First-principles data

Formula, Case, Method, Remark, Longitudinal sound speed along c at open circuit [km/s]
wurtzite GaN with Nd on 33.3% of the cation sites, "stress-free, one quasi-random Ga32Nd16N48 cell", r²SCAN, not checked against measurements, 5.98